{"formula": "Ti3Se4", "sg": "C2/m", "case": "(110) surface plane, slab thickness = 13.3 Å", "xc": "DFT (r2SCAN)", "density of states within about 0.2 eV of the Fermi energy [states/eV per atom]": 0.712}
{"formula": "Ti2TaNbC4", "sg": "P4mm", "case": "(110) surface plane, slab thickness = 6.6 Å", "xc": "r2SCAN+SOC", "density of states within about 0.2 eV of the Fermi energy [states/eV per atom]": 0.240}
{"formula": "CoFe", "sg": "Pm-3m", "case": "(110) surface plane, slab thickness = 9.9 Å", "xc": "DFT (LDA)", "density of states within about 0.2 eV of the Fermi energy [states/eV per atom]": 0.766, "spin polarisation near the Fermi level [%]": -53.69, "largest local spin magnetic moment μ_spin [Bohr magnetons]": 2.777, "magnetocrystalline anisotropy energy E_MCA (positive favors an easy axis) [meV per atom]": 0.037, "MCA energy per film area (positive: easy axis, negative: easy plane) [mJ/m²]": 0.544, "atomic orbital magnetic moment (most magnetic element) [Bohr magnetons]": 0.063}
{"formula": "Zr4NiGa", "sg": "I422", "case": "(100) surface plane, slab thickness = 6.7 Å", "xc": "DFT (PBEsol)", "density of states within about 0.2 eV of the Fermi energy [states/eV per atom]": 0.974}
{"formula": "Hf4TiC5", "case": "(100) film, about 7 Å thick ({310} on the underlying cubic axes), with Ge for the outermost C", "xc": "DFT (PBEsol)", "density of states within about 0.2 eV of the Fermi energy [states/eV per atom]": 0.390}
{"formula": "PtIn5", "sg": "I4/mcm", "case": "(100) surface plane, slab thickness = 3.5 Å", "xc": "DFT (PBEsol)", "density of states within about 0.2 eV of the Fermi energy [states/eV per atom]": 0.561}
{"formula": "Ti4AgZn", "sg": "P4/mmm", "case": "(110) surface, 6.2 Å film", "xc": "BEEF-vdW", "density of states within about 0.2 eV of the Fermi energy [states/eV per atom]": 1.638}
{"formula": "MgPd5Ag4", "sg": "P4/mmm", "case": "(101) surface plane, slab thickness = 6.2 Å", "xc": "HISS", "density of states within about 0.2 eV of the Fermi energy [states/eV per atom]": 0.166}